Computed values

PBEsol ΔSCF on r²SCAN+rVV10 geometries run on non-crystalline SiO2 carrying 4.1 OH per nm² of surface, Cl atom (in Cl2Sn; bonded to Sn; one of 2 alike) of the adsorbed product of the step O-H* + O-SnCl3* → (O)2SnCl2* + HCl (earlier: SnCl4 binds at O-H and loses Cl as HCl), adsorbed at a surface density of 0.69 × 10¹⁴ per cm² (remark: not checked against measurements; one small patch, and a learned potential made the glass; the surface is metastable, as it has a lower form; the product may have lower forms) finished: Cl 2p3/2 binding energy minus that of Cl bonded to Sn in gaseous SnCl4 = -0.68 eV